Calculated properties

Crystal; Space group; Case; Theory; Remark; Electronic density of states near the Fermi level (within about 0.4 eV) [states/eV per atom]; DOS spin polarization near EF [%]; Total spin magnetic moment of the cell [Bohr magnetons]; Largest single-site spin moment (m_max) [Bohr magnetons]
AlCuTi; Imma; indium dopant on an aluminum site (In_{Al}), 1 out of 12; PBEsol; doubtful: it relaxed to a cell whose proportions differ from the given one's by over 8%; 0.861; -6.92; 10.61; 0.737